Relaxed structures from a DFT study of Ge on Si's site at the C core of the basal 30° Shockley partial in SiC (P63mc)

They can include metastable forms and reference structures, such as a clean host or a free molecule. Learned potentials proposed many of the starting structures, and made any amorphous part.

The defect in the dipole's cell (C448GeSi447, charge -1, net moment 1 μB), relaxed in r2SCAN:
896
Lattice="19.1785 -20.1684 -0.681 18.2296 20.1684 0.7312 0 0 12.3107" pbc="T T T"
Si 20.817 -2.199 0.13
C 15.391 -0.331 0.071
Si 11.797 0.263 0.076
C 17.267 -17.957 0.194
Si 20.833 -17.332 0.199
C 20.898 -5.353 0.241
Si 19.105 -4.728 0.227
C 19.054 -2.834 0.154
C 24.433 -2.8 0.184
Si 15.482 -2.218 0.183
Si 26.208 -2.137 0.197
C 15.55 -15.435 0.287
C 20.884 -15.441 0.253
Si 19.112 -14.809 0.262
C 19.139 -12.913 0.292
C 24.498 -12.922 0.318
Si 15.584 -12.288 0.325
Si 20.924 -12.289 0.294
C 15.592 -10.404 0.324
C 20.931 -10.397 0.304
Si 17.368 -9.771 0.302
Si 22.713 -9.762 0.325
C 17.362 -7.879 0.283
C 22.706 -7.86 0.318
Si 15.58 -7.258 0.297
Si 20.918 -7.243 0.284
C 15.561 -5.375 0.267
Si 13.777 -4.75 0.306
Si 24.473 -4.696 0.278
C 13.735 -2.86 0.261
C 13.805 -12.904 0.365
C 10.257 -10.392 0.427
C 26.287 -10.401 0.387
Si 12.036 -9.772 0.375
C 12.034 -7.893 0.355
Si 10.255 -7.278 0.416
Si 26.285 -7.211 0.394
C 10.253 -5.409 0.424
C 26.281 -5.299 0.36
Si 10.235 -2.283 0.425
C 10.224 -0.488 0.384
Si 28.07 -9.768 0.453
C 28.066 -7.854 0.479
Si 8.481 -4.781 0.509
Si 29.895 -4.699 0.545
C 31.672 -5.35 0.599
C 8.479 -2.916 0.569
C 29.939 -2.801 0.605
C 3.218 -2.844 0.671
Si 5.001 -2.219 0.657
Si 31.752 -2.192 0.692
Si 8.652 0.253 0.743
C 5.067 -0.324 0.758
C 31.878 -0.297 0.839
Si 3.323 0.313 0.782
Si 35.418 0.321 0.841
Si 30.141 0.344 0.912
C 3.421 2.205 0.879
C 8.821 2.14 1.018
C 30.201 2.242 1.027
Si 7.042 2.796 0.951
Si 33.738 2.845 0.963
C 7.081 4.696 1.004
Si 5.299 5.342 0.97
Si 7.11 7.862 1.045
Si 28.479 2.972 1.143
Si 10.697 5.298 1.129
Si 32.016 5.375 1.07
C 10.69 7.216 1.129
C 28.49 4.827 1.164
Si 26.709 5.421 1.241
C 26.708 7.297 1.233
Si 12.472 7.853 1.208
Si 28.487 7.905 1.173
C 12.465 9.755 1.218
Si 24.927 10.401 1.229
C 24.929 12.28 1.224
C 24.999 2.252 1.315
Si 12.52 2.776 1.347
C 12.498 4.683 1.259
C 23.183 4.753 1.322
Si 16.076 5.348 1.326
Si 21.404 5.373 1.342
C 16.053 7.246 1.284
C 21.384 7.264 1.31
Si 17.827 7.875 1.304
Si 23.154 7.897 1.285
C 17.818 9.765 1.294
C 23.149 9.776 1.267
Si 14.248 10.389 1.263
Si 19.596 10.399 1.294
C 14.253 12.291 1.284
C 19.603 12.292 1.302
Si 12.472 12.923 1.25
Si 17.827 12.915 1.311
Si 23.16 12.911 1.272
C 17.851 14.805 1.342
C 23.174 14.792 1.304
Si 16.081 15.438 1.341
Si 21.411 15.433 1.341
Si 25.074 0.353 1.436
C 14.346 2.188 1.419
C 19.709 2.216 1.426
Si 17.918 2.835 1.423
Si 23.224 2.865 1.371
C 17.867 4.726 1.357
C 16.13 17.334 1.403
Si 17.921 17.964 1.421
C 23.344 -0.297 1.525
Si 19.807 0.32 1.53
C 17.998 19.859 1.499
C 18.061 -0.322 1.566
Si 14.471 0.291 1.599
C 19.927 -17.958 1.724
Si 18.164 -17.329 1.742
C 16.395 -2.847 1.723
C 21.732 -2.823 1.692
Si 18.149 -2.21 1.679
Si 23.501 -2.181 1.688
C 12.725 -0.356 1.692
C 18.213 -15.439 1.796
Si 16.445 -14.805 1.825
Si 21.789 -14.813 1.802
C 21.816 -12.914 1.831
Si 18.25 -12.289 1.836
C 18.259 -10.402 1.84
Si 20.038 -9.767 1.839
C 14.699 -7.886 1.846
C 20.031 -7.872 1.824
Si 18.247 -7.252 1.815
C 18.227 -5.365 1.777
C 23.582 -5.334 1.819
Si 16.44 -4.738 1.788
Si 21.782 -4.718 1.774
C 27.207 -2.721 1.817
Si 12.836 -2.236 1.806
C 16.47 -12.913 1.855
Si 12.923 -12.275 1.914
Si 23.605 -12.293 1.854
C 12.928 -10.4 1.906
C 23.609 -10.394 1.871
Si 14.703 -9.773 1.866
Si 25.393 -9.759 1.916
C 25.388 -7.847 1.922
Si 12.918 -7.27 1.882
Si 23.597 -7.23 1.862
C 12.906 -5.394 1.865
Si 27.191 -4.654 1.905
Si 9.364 -9.774 1.974
C 9.362 -7.9 1.96
Si 7.589 -7.276 2.025
Si 28.965 -7.224 2.036
Si 11.127 -4.774 1.954
C 11.096 -2.89 1.98
C 7.594 -5.407 2.052
C 28.975 -5.317 2.053
Si 5.837 -4.749 2.112
Si 7.648 -2.25 2.139
Si 29.051 -2.16 2.145
Si 32.581 -4.723 2.162
C 5.863 -2.859 2.176
C 32.63 -2.825 2.23
Si 2.346 -2.208 2.221
Si 34.43 -2.201 2.269
C 7.739 -0.358 2.268
C 2.413 -0.313 2.299
Si 0.663 0.319 2.32
Si 5.988 0.291 2.31
Si 27.635 0.55 2.348
C 34.517 -0.306 2.368
Si 32.76 0.329 2.404
Si 4.336 2.824 2.438
C 29.273 -0.293 2.456
C 6.108 2.183 2.458
C 32.843 2.219 2.498
C 4.388 4.719 2.493
Si 9.774 2.726 2.627
Si 31.091 2.861 2.567
C 9.79 4.65 2.634
C 31.124 4.749 2.615
Si 7.999 5.31 2.566
C 8.007 7.225 2.589
C 27.62 2.369 2.706
Si 29.369 5.418 2.695
C 29.376 7.294 2.704
Si 9.793 7.849 2.657
C 9.786 9.757 2.682
Si 11.569 10.393 2.747
Si 25.851 2.918 2.825
C 25.827 4.791 2.798
Si 13.394 5.326 2.798
Si 24.054 5.397 2.845
C 13.376 7.231 2.761
C 18.722 7.255 2.85
C 24.043 7.281 2.822
Si 15.154 7.865 2.811
Si 20.493 7.884 2.846
Si 25.817 7.904 2.778
C 15.144 9.759 2.808
C 20.486 9.77 2.831
C 25.815 9.776 2.76
Si 16.925 10.394 2.83
Si 22.262 10.403 2.811
C 11.569 12.301 2.774
C 16.931 12.291 2.844
C 22.267 12.29 2.814
Si 15.152 12.915 2.833
Si 20.496 12.915 2.842
C 11.604 2.131 2.888
C 22.359 2.23 2.929
Si 15.241 2.821 2.944
C 15.193 4.714 2.866
C 20.529 4.736 2.892
Si 18.746 5.36 2.888
C 15.177 14.808 2.864
C 20.515 14.801 2.874
Si 18.749 15.436 2.891
C 18.792 17.33 2.949
C 26.055 -0.247 2.99
Si 22.448 0.335 3.044
C 17.044 2.207 2.973
Si 20.578 2.847 2.95
C 15.428 -0.335 3.129
C 20.704 -0.311 3.088
Si 17.162 0.31 3.087
C 19.054 -2.835 3.233
Si 20.816 -2.199 3.209
C 17.266 -17.956 3.272
Si 20.831 -17.332 3.277
C 20.883 -15.44 3.331
Si 19.111 -14.808 3.34
C 15.569 -5.38 3.343
C 20.898 -5.354 3.32
Si 19.105 -4.729 3.305
C 13.758 -2.875 3.328
C 24.449 -2.787 3.261
Si 15.5 -2.223 3.253
Si 26.236 -2.117 3.281
Si 11.787 0.238 3.255
C 15.551 -15.434 3.364
C 13.805 -12.905 3.442
C 19.139 -12.913 3.37
C 24.498 -12.922 3.395
Si 15.584 -12.289 3.402
Si 20.924 -12.289 3.371
C 15.593 -10.406 3.4
C 20.931 -10.398 3.381
Si 17.369 -9.773 3.379
Si 22.713 -9.763 3.403
C 12.034 -7.899 3.432
C 17.365 -7.881 3.36
C 22.706 -7.862 3.396
Si 15.585 -7.263 3.374
Si 20.918 -7.244 3.362
C 26.283 -5.299 3.436
Si 13.788 -4.762 3.38
Si 24.479 -4.689 3.355
C 10.256 -10.393 3.505
C 26.287 -10.402 3.465
Si 12.037 -9.777 3.452
Si 28.07 -9.768 3.531
Si 10.251 -7.293 3.487
Si 26.285 -7.211 3.47
C 10.247 -5.431 3.495
C 28.066 -7.854 3.556
Si 8.478 -4.793 3.588
Si 29.893 -4.7 3.628
Si 10.236 -2.327 3.591
C 31.672 -5.35 3.677
C 8.474 -2.921 3.654
C 3.212 -2.845 3.745
C 29.935 -2.803 3.695
Si 4.991 -2.22 3.731
Si 31.747 -2.187 3.777
C 5.051 -0.325 3.817
Si 3.312 0.313 3.848
C 31.858 -0.293 3.935
Si 8.58 0.254 3.861
Si 35.418 0.321 3.918
Si 30.101 0.352 4.007
C 3.418 2.205 3.956
Si 7.032 2.8 4.032
Si 33.737 2.846 4.04
Si 5.298 5.343 4.048
C 10.216 -0.515 4.146
C 8.809 2.137 4.098
C 30.204 2.24 4.111
C 7.08 4.696 4.082
Si 32.017 5.374 4.148
Si 7.111 7.86 4.122
Si 28.474 2.928 4.23
C 28.485 4.802 4.245
Si 10.699 5.295 4.2
C 10.691 7.213 4.204
C 12.504 4.687 4.327
Si 26.711 5.415 4.319
C 26.709 7.293 4.31
Si 12.473 7.852 4.284
Si 28.486 7.906 4.251
C 12.465 9.755 4.295
C 23.149 9.775 4.345
Si 14.248 10.389 4.341
Si 24.926 10.399 4.306
C 24.927 12.278 4.302
Si 12.472 12.923 4.328
Si 23.158 12.909 4.349
C 24.999 2.261 4.39
Si 12.536 2.787 4.415
Si 23.224 2.866 4.446
C 17.867 4.726 4.435
C 23.182 4.753 4.399
Si 16.077 5.348 4.403
Si 21.404 5.373 4.419
C 16.053 7.246 4.361
C 21.384 7.264 4.387
Si 17.828 7.875 4.382
Si 23.153 7.897 4.362
C 17.818 9.765 4.371
Si 19.597 10.399 4.372
C 14.253 12.291 4.362
C 19.603 12.292 4.38
Si 17.827 12.915 4.388
C 17.851 14.804 4.42
C 23.171 14.79 4.379
Si 16.08 15.438 4.419
Si 21.408 15.432 4.417
Si 25.113 0.37 4.498
C 14.362 2.189 4.488
C 19.71 2.216 4.505
Si 17.92 2.835 4.501
C 16.129 17.333 4.48
Si 17.919 17.964 4.498
C 18.059 -0.321 4.649
C 23.364 -0.289 4.586
Si 14.541 0.292 4.647
Si 19.806 0.32 4.611
C 17.995 19.859 4.577
C 12.85 -0.372 4.722
C 19.926 -17.959 4.803
Si 18.163 -17.329 4.82
C 16.396 -2.847 4.803
C 21.735 -2.82 4.768
Si 18.15 -2.209 4.759
Si 23.506 -2.174 4.761
C 18.212 -15.439 4.874
Si 16.444 -14.805 4.904
Si 21.788 -14.811 4.88
C 16.469 -12.913 4.933
C 21.816 -12.913 4.909
Si 18.25 -12.29 4.914
Si 23.606 -12.294 4.932
C 18.259 -10.402 4.918
C 23.609 -10.395 4.949
Si 14.708 -9.779 4.944
Si 20.038 -9.768 4.917
C 14.708 -7.897 4.923
C 20.031 -7.872 4.903
Si 18.248 -7.253 4.893
Si 23.598 -7.23 4.938
C 12.932 -5.426 4.939
C 18.227 -5.366 4.856
C 23.583 -5.334 4.894
Si 16.441 -4.739 4.866
Si 21.784 -4.716 4.851
C 27.198 -2.731 4.898
Si 12.878 -2.266 4.868
Si 12.924 -12.275 4.991
C 12.929 -10.4 4.984
Si 25.393 -9.759 4.994
C 9.362 -7.901 5.04
C 25.388 -7.846 4.999
Si 12.931 -7.29 4.959
Si 11.156 -4.843 5.015
Si 27.188 -4.658 4.983
C 11.172 -3.016 5.016
Si 9.364 -9.775 5.053
Si 7.588 -7.279 5.103
Si 28.965 -7.225 5.114
C 7.589 -5.409 5.129
C 28.973 -5.321 5.131
Si 5.829 -4.755 5.188
Si 32.582 -4.724 5.239
Si 7.606 -2.252 5.208
Si 29.022 -2.148 5.224
C 5.841 -2.87 5.25
C 32.635 -2.828 5.306
Si 2.346 -2.208 5.299
Si 34.432 -2.201 5.346
C 7.609 -0.361 5.314
C 2.415 -0.313 5.377
C 34.524 -0.306 5.444
Si 0.663 0.318 5.399
Si 5.922 0.299 5.382
C 29.161 -0.263 5.517
Si 32.772 0.331 5.473
C 6.096 2.187 5.536
Si 4.331 2.83 5.517
C 32.846 2.221 5.575
Si 31.095 2.863 5.642
C 4.386 4.721 5.571
Si 8.004 5.308 5.642
Si 9.8 2.731 5.695
C 9.798 4.652 5.708
C 31.125 4.751 5.692
C 8.008 7.223 5.667
Si 9.794 7.849 5.733
C 27.591 2.372 5.779
Si 29.371 5.421 5.764
C 13.376 7.232 5.838
C 29.377 7.295 5.778
C 9.787 9.757 5.759
C 25.815 9.775 5.837
Si 11.569 10.392 5.825
C 10.249 -0.523 5.907
C 11.644 2.153 5.948
Si 25.837 2.929 5.9
C 15.193 4.714 5.944
C 25.821 4.797 5.878
Si 13.395 5.327 5.875
Si 24.05 5.4 5.923
C 18.722 7.255 5.928
C 24.041 7.283 5.899
Si 15.154 7.865 5.888
Si 20.493 7.884 5.924
Si 25.817 7.903 5.855
C 15.144 9.759 5.885
C 20.486 9.77 5.909
Si 16.925 10.394 5.908
Si 22.262 10.402 5.889
C 11.569 12.301 5.852
C 16.931 12.291 5.922
C 22.267 12.29 5.891
Si 15.153 12.914 5.91
Si 20.495 12.915 5.92
C 15.178 14.807 5.942
C 25.948 -0.285 6.047
C 22.362 2.23 6.007
Si 15.241 2.822 6.022
Si 20.58 2.847 6.029
C 20.529 4.736 5.97
Si 18.746 5.36 5.966
C 20.515 14.801 5.952
Si 18.748 15.436 5.969
C 18.791 17.33 6.027
Si 22.459 0.336 6.114
Si 27.589 0.554 6.143
C 17.044 2.207 6.051
C 15.422 -0.332 6.219
C 20.712 -0.311 6.165
Si 11.883 0.258 6.175
Si 17.159 0.311 6.174
C 19.056 -2.834 6.312
C 24.432 -2.8 6.34
Si 15.501 -2.221 6.336
Si 20.819 -2.199 6.287
C 17.266 -17.957 6.351
Si 20.831 -17.331 6.356
C 15.55 -15.435 6.443
C 20.883 -15.44 6.408
Si 19.111 -14.808 6.418
C 19.139 -12.913 6.448
Si 20.924 -12.289 6.449
C 17.365 -7.881 6.439
Si 20.919 -7.244 6.439
C 15.569 -5.38 6.422
C 20.898 -5.353 6.397
Si 19.106 -4.728 6.383
Si 24.473 -4.696 6.434
C 13.759 -2.872 6.413
Si 26.208 -2.137 6.352
C 13.805 -12.905 6.521
C 24.501 -12.926 6.473
Si 15.584 -12.289 6.481
C 15.593 -10.406 6.48
C 20.932 -10.398 6.46
C 26.287 -10.402 6.542
Si 12.037 -9.777 6.531
Si 17.369 -9.773 6.458
Si 22.714 -9.762 6.481
C 12.035 -7.899 6.51
C 22.706 -7.86 6.474
Si 15.585 -7.263 6.452
Si 26.285 -7.211 6.549
C 26.281 -5.299 6.515
Si 13.788 -4.761 6.459
Si 10.261 -2.331 6.492
C 10.257 -10.394 6.584
Si 28.071 -9.768 6.608
C 28.066 -7.854 6.634
Si 10.252 -7.293 6.569
C 10.25 -5.432 6.57
Si 8.483 -4.788 6.654
Si 29.895 -4.699 6.7
C 8.49 -2.914 6.696
C 31.672 -5.35 6.754
C 3.211 -2.846 6.825
C 29.939 -2.801 6.76
Si 4.99 -2.221 6.811
Si 31.752 -2.192 6.847
Si 8.665 0.232 6.766
C 5.041 -0.327 6.904
Si 3.308 0.313 6.935
C 31.878 -0.297 6.994
Si 35.417 0.321 6.998
C 3.418 2.205 7.035
Si 30.141 0.344 7.067
Si 7.053 2.782 7.104
Si 33.737 2.845 7.119
Si 5.304 5.337 7.125
C 8.85 2.11 7.159
C 30.201 2.242 7.182
C 7.09 4.685 7.158
Si 32.016 5.374 7.226
Si 7.112 7.86 7.199
Si 28.479 2.971 7.298
C 28.49 4.826 7.319
Si 10.701 5.301 7.278
C 10.691 7.217 7.281
Si 28.487 7.904 7.329
C 12.504 4.692 7.407
Si 26.709 5.42 7.397
C 16.052 7.246 7.439
C 26.708 7.296 7.388
Si 12.474 7.853 7.362
Si 23.153 7.897 7.441
C 12.465 9.755 7.373
C 17.818 9.765 7.449
C 23.149 9.775 7.423
Si 14.249 10.39 7.418
Si 19.596 10.399 7.45
Si 24.926 10.399 7.385
C 14.253 12.291 7.439
C 24.928 12.279 7.382
Si 12.472 12.923 7.405
Si 23.158 12.908 7.428
C 24.999 2.252 7.471
Si 12.536 2.795 7.494
Si 23.224 2.865 7.527
C 17.866 4.726 7.513
C 23.182 4.753 7.478
Si 16.076 5.348 7.482
Si 21.404 5.372 7.498
C 21.384 7.264 7.466
Si 17.827 7.875 7.46
C 19.603 12.292 7.458
Si 17.827 12.915 7.466
C 17.851 14.804 7.498
C 23.171 14.788 7.459
Si 16.08 15.438 7.497
Si 21.408 15.431 7.496
Si 25.074 0.353 7.593
C 14.355 2.192 7.566
C 19.709 2.216 7.582
Si 17.918 2.836 7.58
C 16.129 17.334 7.559
Si 17.919 17.964 7.577
C 18.06 -0.321 7.729
C 23.344 -0.297 7.682
Si 14.487 0.295 7.723
Si 19.807 0.32 7.689
C 17.995 19.859 7.658
C 21.732 -2.822 7.849
Si 18.149 -2.209 7.839
Si 23.501 -2.181 7.844
C 12.742 -0.354 7.779
C 19.927 -17.959 7.881
Si 18.165 -17.329 7.898
C 18.227 -5.365 7.934
Si 16.44 -4.738 7.945
Si 21.782 -4.718 7.93
C 16.395 -2.845 7.884
Si 12.843 -2.242 7.938
C 18.213 -15.439 7.951
Si 16.445 -14.805 7.981
Si 21.791 -14.815 7.956
C 16.47 -12.913 8.012
C 21.817 -12.915 7.986
Si 18.251 -12.29 7.992
Si 23.606 -12.293 8.009
C 18.259 -10.402 7.996
C 23.609 -10.395 8.026
Si 14.704 -9.773 8.022
Si 20.038 -9.767 7.995
C 14.7 -7.887 8
C 20.031 -7.871 7.98
Si 12.919 -7.272 8.036
Si 18.247 -7.252 7.971
Si 23.597 -7.23 8.017
C 12.909 -5.397 8.016
C 23.582 -5.334 7.975
C 27.207 -2.721 7.972
Si 12.923 -12.275 8.07
C 12.928 -10.399 8.063
Si 9.365 -9.773 8.132
Si 25.393 -9.76 8.071
C 9.363 -7.899 8.12
C 25.388 -7.847 8.077
Si 11.131 -4.782 8.081
Si 27.191 -4.654 8.06
C 11.106 -2.901 8.063
Si 7.59 -7.274 8.18
Si 28.965 -7.224 8.191
C 7.597 -5.401 8.204
C 28.975 -5.317 8.208
Si 5.836 -4.752 8.264
Si 32.581 -4.723 8.317
C 5.862 -2.866 8.321
Si 7.648 -2.26 8.269
Si 29.051 -2.16 8.301
C 7.73 -0.381 8.3
C 32.63 -2.825 8.385
Si 2.348 -2.208 8.378
Si 34.43 -2.201 8.425
Si 5.994 0.287 8.428
C 2.415 -0.313 8.459
C 34.517 -0.306 8.525
Si 0.665 0.318 8.479
Si 27.635 0.55 8.504
C 29.273 -0.293 8.612
Si 32.76 0.329 8.56
C 6.12 2.179 8.609
Si 4.344 2.821 8.592
C 4.391 4.716 8.648
C 32.843 2.219 8.653
Si 31.091 2.861 8.723
Si 8.004 5.31 8.72
C 8.008 7.225 8.743
Si 9.799 2.738 8.776
C 9.797 4.658 8.782
C 31.124 4.749 8.771
Si 9.793 7.85 8.811
C 9.787 9.757 8.837
C 27.62 2.369 8.861
Si 29.369 5.418 8.851
C 13.375 7.233 8.917
C 29.376 7.295 8.86
Si 25.817 7.904 8.934
C 25.815 9.777 8.916
Si 11.569 10.392 8.903
C 11.569 12.301 8.929
C 11.635 2.162 9.028
Si 25.852 2.918 8.981
C 15.191 4.714 9.022
C 20.528 4.736 9.048
C 25.827 4.791 8.954
Si 13.393 5.329 8.955
Si 18.744 5.36 9.045
Si 24.054 5.397 9.001
C 18.721 7.255 9.006
C 24.043 7.282 8.977
Si 15.153 7.865 8.967
Si 20.493 7.884 9.002
C 15.144 9.759 8.963
C 20.486 9.77 8.987
Si 16.925 10.394 8.986
Si 22.262 10.403 8.967
C 16.931 12.291 9
C 22.267 12.29 8.97
Si 15.152 12.915 8.988
Si 20.496 12.915 8.998
C 15.177 14.808 9.02
C 20.516 14.801 9.03
Si 18.749 15.436 9.047
C 26.055 -0.247 9.146
C 17.039 2.206 9.129
C 22.358 2.23 9.085
Si 15.237 2.821 9.102
Si 20.577 2.847 9.107
C 18.792 17.33 9.106
C 20.702 -0.311 9.246
Si 17.143 0.31 9.245
Si 22.446 0.335 9.201
C 15.396 -0.331 9.287
Si 11.84 0.275 9.301
C 17.267 -17.957 9.427
Si 20.836 -17.334 9.431
C 19.052 -2.834 9.392
C 24.449 -2.787 9.416
Si 15.484 -2.219 9.41
Si 20.814 -2.199 9.367
Si 26.236 -2.118 9.436
C 15.551 -15.435 9.52
C 20.886 -15.442 9.485
Si 19.113 -14.809 9.495
C 19.14 -12.914 9.525
Si 20.925 -12.29 9.526
C 20.931 -10.398 9.537
Si 17.368 -9.771 9.535
C 17.362 -7.879 9.516
Si 15.581 -7.258 9.53
Si 20.918 -7.244 9.518
C 15.562 -5.375 9.499
C 20.897 -5.353 9.476
Si 13.778 -4.751 9.536
Si 19.104 -4.728 9.462
Si 24.479 -4.689 9.511
C 13.736 -2.861 9.484
C 13.806 -12.905 9.598
C 24.497 -12.92 9.55
Si 15.584 -12.288 9.558
C 15.592 -10.404 9.557
C 26.287 -10.401 9.62
Si 12.036 -9.772 9.608
Si 22.713 -9.763 9.558
C 12.034 -7.892 9.588
C 22.705 -7.861 9.552
Si 10.254 -7.277 9.643
Si 26.285 -7.211 9.625
C 10.252 -5.406 9.645
C 26.283 -5.299 9.591
C 10.28 -0.525 9.614
C 10.257 -10.39 9.662
Si 28.071 -9.768 9.686
C 28.067 -7.854 9.711
Si 8.479 -4.777 9.74
Si 10.246 -2.323 9.661
C 31.672 -5.35 9.832
Si 29.893 -4.7 9.783
C 8.476 -2.905 9.796
C 3.221 -2.844 9.9
C 29.935 -2.803 9.851
Si 5.007 -2.221 9.884
Si 31.747 -2.187 9.932
C 5.086 -0.326 9.964
Si 3.333 0.311 10.002
Ge 8.64 0.264 9.979
C 31.858 -0.294 10.091
Si 35.42 0.321 10.075
C 3.425 2.203 10.11
Si 30.101 0.352 10.162
Si 7.042 2.811 10.188
Si 33.738 2.846 10.196
C 7.079 4.705 10.236
Si 5.299 5.346 10.203
C 8.833 2.209 10.259
C 30.203 2.24 10.266
Si 32.017 5.375 10.303
Si 7.111 7.861 10.277
Si 28.474 2.928 10.385
C 28.485 4.802 10.401
Si 10.698 5.298 10.36
C 10.69 7.216 10.36
Si 12.472 7.852 10.441
Si 28.487 7.908 10.407
C 24.999 2.261 10.545
C 12.502 4.692 10.487
Si 26.712 5.416 10.475
C 16.052 7.245 10.517
C 21.384 7.265 10.543
C 26.709 7.294 10.466
Si 17.827 7.875 10.538
Si 23.154 7.898 10.518
C 12.465 9.755 10.451
C 17.818 9.765 10.527
C 23.15 9.776 10.5
Si 14.248 10.389 10.496
Si 19.596 10.399 10.527
Si 24.927 10.402 10.462
C 14.253 12.291 10.517
C 19.603 12.292 10.536
C 24.929 12.282 10.458
Si 12.472 12.923 10.483
Si 17.828 12.915 10.544
Si 23.16 12.91 10.505
C 23.174 14.791 10.535
C 14.353 2.193 10.647
Si 12.531 2.793 10.578
Si 23.224 2.866 10.602
C 17.865 4.725 10.591
C 23.182 4.754 10.555
Si 16.074 5.347 10.56
Si 21.404 5.373 10.575
C 17.852 14.804 10.576
Si 16.081 15.438 10.575
Si 21.412 15.433 10.573
C 16.131 17.333 10.636
C 23.365 -0.289 10.741
Si 25.113 0.37 10.653
C 19.705 2.215 10.661
Si 17.914 2.834 10.659
Si 17.921 17.964 10.655
C 17.998 19.859 10.735
C 18.044 -0.32 10.806
Si 14.493 0.295 10.816
Si 19.797 0.319 10.767
C 21.736 -2.82 10.923
Si 18.141 -2.209 10.915
Si 23.506 -2.174 10.916
C 12.772 -0.35 10.888
C 19.93 -17.96 10.957
Si 18.166 -17.33 10.975
C 18.213 -15.44 11.029
Si 21.789 -14.812 11.035
Si 18.245 -7.251 11.049
C 18.223 -5.364 11.011
C 23.583 -5.334 11.049
Si 16.434 -4.735 11.023
Si 21.784 -4.716 11.006
C 16.383 -2.842 10.96
Si 12.841 -2.237 11.028
Si 16.445 -14.806 11.059
C 16.469 -12.913 11.089
C 21.816 -12.913 11.064
Si 12.924 -12.273 11.147
Si 18.251 -12.289 11.069
Si 23.605 -12.292 11.087
C 12.928 -10.397 11.139
C 18.259 -10.401 11.073
C 23.609 -10.394 11.104
Si 14.705 -9.773 11.1
Si 20.038 -9.767 11.072
Si 25.394 -9.759 11.149
C 14.701 -7.889 11.078
C 20.029 -7.871 11.058
Si 12.923 -7.273 11.115
Si 23.598 -7.23 11.093
C 12.915 -5.403 11.096
Si 27.188 -4.658 11.138
C 27.198 -2.731 11.053
Si 9.366 -9.768 11.209
C 9.366 -7.89 11.196
C 25.388 -7.846 11.154
Si 11.14 -4.793 11.176
C 11.125 -2.942 11.182
Si 7.59 -7.272 11.258
Si 28.965 -7.225 11.269
C 7.595 -5.402 11.285
C 28.973 -5.321 11.287
Si 5.835 -4.751 11.344
Si 32.582 -4.724 11.394
C 5.854 -2.867 11.406
Si 7.63 -2.248 11.378
Si 29.022 -2.148 11.38
C 32.635 -2.828 11.461
Si 2.355 -2.208 11.454
Si 34.432 -2.201 11.501
C 7.654 -0.371 11.533
C 2.432 -0.313 11.532
Si 5.957 0.297 11.541
C 34.524 -0.306 11.599
Si 0.672 0.317 11.553
Si 32.772 0.33 11.629
C 29.161 -0.263 11.672
C 6.105 2.189 11.688
C 32.846 2.22 11.73
Si 4.337 2.828 11.67
C 4.387 4.721 11.726
Si 31.095 2.863 11.797
C 31.125 4.751 11.848
Si 8.001 5.314 11.8
C 8.006 7.227 11.822
C 27.591 2.372 11.934
Si 9.791 2.742 11.867
C 9.794 4.663 11.87
Si 29.371 5.421 11.92
C 29.377 7.296 11.934
Si 9.793 7.849 11.89
C 9.787 9.758 11.915
C 25.822 4.798 12.033
Si 13.39 5.324 12.036
C 13.374 7.23 11.996
Si 15.153 7.864 12.045
Si 25.818 7.906 12.01
C 15.143 9.759 12.041
C 25.817 9.779 11.993
Si 11.569 10.392 11.981
Si 22.263 10.403 12.044
C 11.569 12.301 12.007
C 22.268 12.291 12.047
C 11.625 2.16 12.109
Si 25.837 2.929 12.055
C 15.189 4.713 12.102
C 20.529 4.736 12.125
Si 18.745 5.36 12.121
Si 24.051 5.401 12.078
C 18.722 7.255 12.083
C 24.042 7.284 12.055
Si 20.494 7.884 12.08
C 20.486 9.77 12.064
Si 16.925 10.393 12.063
C 16.931 12.29 12.078
Si 15.153 12.914 12.066
Si 20.496 12.916 12.075
C 15.178 14.807 12.098
C 20.517 14.802 12.107
Si 18.751 15.437 12.124
C 25.948 -0.285 12.202
C 17.037 2.206 12.209
C 22.362 2.23 12.162
Si 15.232 2.819 12.183
Si 20.579 2.847 12.183
C 18.796 17.331 12.183
C 20.71 -0.311 12.318
Si 17.139 0.31 12.331
Si 22.458 0.335 12.267
Si 27.589 0.554 12.298
